DFT results

Calculations on Al2Ga5P7 [Cm, #8] with PBEsol yield a computed largest energy gap near the Fermi level of 1.473 eV and a computed E_LUMO − E_HOMO of 1.473 eV.

Calculations on the (110) facet of AlCo3 [Fm-3m, #225] (7.9 Å film) with WC yield a near-Fermi-level density of states (DOS, window half-width ≈ 0.2 eV) of 1.143 states/eV per atom, a spin polarization around the Fermi energy of -58.53 % and a largest on-site spin moment of 1.775 μ_B.

With r2SCAN, we obtain for H_i (q = 0) in CaF6InV [P312, #149] (27-atom cell) a M_tot per cell of 7 μ_B and a largest on-site spin moment of 2.194 μ_B.

Calculations on the (11-20) facet of AuBiIn [P63mc, #186] (4.5 Å film) with PBEsol yield a computed Eg of 0.0 eV.

Calculations on the (110) surface of AuGeP2 [I-42d] (9.8 Å film) with r2SCAN+SOC yield a vacuum work function of 5.2 eV.

With SOGGA, we obtain for MgSbZr [P4/nmm, #129] a frequency of the lowest Γ-point optical mode (negative values denote imaginary frequencies) of 92.85 cm⁻¹.

Calculations on the (100) facet of Hf2N6YZr3 [C2/m, #12] (20.6 Å film) with PBEsol yield a near-Fermi-level density of states (DOS, window half-width ≈ 0.2 eV) of 0.305 states/eV per atom.

With r2SCAN, we obtain for the (110) facet of Al4PtRh3 [P4/mmm, #123] (8.3 Å film) an average nearest-neighbor distance of 2.551 Å, a z_max − z_min of the slab's atomic positions of 6.479 Å and a smallest interatomic separation of 2.470 Å.